Within PBE+D3(BJ), ZrHfS3Te in #156 is found to have an a of 3.658 Å and a length of lattice vector c of 12.06 Å. Within PBEsol, Pt substituting for Fe in Co2Fe in #164 (x_Pt = 11.1%) is found to have an a of 2.493 Å, a length of lattice vector c of 6.128 Å, an average distance from the dopant site to its 12 nearest neighbors of 2.534 Å and a relative change in volume per atom of 2.107 %. VGaC2 in #156 was studied in PBEsol, where its a equals 3.373 Å, its length of lattice vector c equals 9.344 Å, its density equals 5.219 g/cm³, its mean NN distance equals 1.941 Å and its closest atom–atom distance equals 1.889 Å. Within PBEsol, Al2NP in #166 is found to have an a of 3.137 Å, a length of lattice vector c of 16.62 Å, a density of 3.481 g/cm³, a mean NN distance of 2.218 Å and a closest atom–atom distance of 2.149 Å. Within r²SCAN, Cu substituting for Ag in AgCrSe2 (silver chromium diselenide) in #160 (1 in every 7 substituted) is found to have an a of 3.730 Å, a length of lattice vector c of 20.79 Å, an average distance from the dopant site to its 4 nearest neighbors of 2.547 Å and a relative change in volume per atom of -1.288 %. Within r²SCAN, Bi substituting for Te (next to 1 Ag, 1 Al and 2 Cd) in AlCd2AgTe4 in #25 (1 in every 16 substituted) is found to have an a of 4.475 Å, a length of lattice vector b of 9.116 Å, a length of lattice vector c of 6.516 Å, an average distance from the dopant site to its 4 nearest neighbors of 2.777 Å and a relative change in volume per atom of 0.043 %. BeGeP2 in I-42d was studied in PBEsol, where its a equals 5.180 Å and its length of lattice vector c equals 10.37 Å. Within PBEsol, Au substituting for Mg (site 2 of 2) in TiMgGeO5 in #38 (1 in every 6 substituted) is found to have an a of 9.991 Å, a length of lattice vector b of 3.650 Å, a length of lattice vector c of 9.882 Å, an average distance from the dopant site to its 6 nearest neighbors of 2.297 Å and a relative change in volume per atom of 1.905 %. Within PBEsol, Ir substituting for Pt (site 2 of 2) in PdPtGeSi in #6 (1 in every 8 substituted) is found to have an a of 5.667 Å, a length of lattice vector b of 3.556 Å, a length of lattice vector c of 6.076 Å, an average distance from the dopant site to its 10 nearest neighbors of 2.676 Å and a relative change in volume per atom of -0.420 %. Sn substituting for Ge in GaScGeSiO7 in #1 (1 in every 4 substituted) was studied in r²SCAN, where its a equals 4.832 Å, its length of lattice vector b equals 5.195 Å, its length of lattice vector c equals 5.359 Å, its average distance from the dopant site to its 4 nearest neighbors equals 1.985 Å and its relative change in volume per atom equals 2.350 %. Bi substituting for Ca (next to 2 Se and 4 Te) in ordered CaTe0.75Se0.25 in #221 (x_Bi = 25%) was studied in PBEsol, where its a equals 6.256 Å, its average distance from the dopant site to its 6 nearest neighbors equals 3.128 Å and its relative change in volume per atom equals 2.501 %. Bi substituting for Sn (next to 2 C) in SnSi2CGe2 in #8 (x_Bi = 16.7%) was studied in r²SCAN, where its a equals 16.59 Å, its length of lattice vector b equals 3.799 Å, its length of lattice vector c equals 7.586 Å, its average distance from the dopant site to its 2 nearest neighbors equals 2.363 Å and its relative change in volume per atom equals 1.069 %.